Simulation summary

tetragonal Nd2CuO4 [I4/mmm, tetragonal] by HSE → calculated electronic band gap 0.00 eV
spinel CoRh2O4 by GGA-PBE → magnetization M 0.43 μ_B/atom